Calculated properties

Task: estimate the r2SCAN meta-GGA result for the Σ21 (4-21)[11-2] symmetric tilt grain boundary in bcc W (remark: not checked against measurements).
Answer: reversible work of separation into plain, relaxed crystal faces 5.09 J m-2 and W_sep (perfect crystal, cleaved on the boundary planes) 7.94 J m-2

Task: estimate the r2SCAN meta-GGA result for the (314̄4)-twin boundary in WC-prototype TaN (remark: not checked against measurements; a lower structure may exist).
Answer: reversible work of separation into plain, relaxed crystal faces 3.32 J m-2